Calculated properties

According to r²SCAN, Co2O(PO4) (space group I41/amd) has a ρ of 4.43 g/cc, a decomposition energy (negative if stable) of 22 meV atom⁻¹, an atomisation energy per atom of 5.13 eV/atom and a D(E_F) of 0.15 per eV per atom.